DFT results

We ran r2SCAN on orthorhombic ordered AlP₀.₅As₀.₂₅Sb₀.₂₅ (space group Amm2) (ε_biax = -0.75% in the (001) plane) and found that its volume per atom is 23.0 Å^3/atom.
When tetragonal Nb₂Ni (space group I4/mcm) is calculated with HSE06, the volume per atom is 15.4 Å^3/atom.
We ran HSE06+D3(BJ) on trigonal S₅SeTi₃ (space group P31m) and found that its volume per atom is 18.3 Å^3/atom.
We ran PBEsol on Y3ScC2S2 (space group P3m1) and found that its volume per atom is 17.6 Å^3/atom.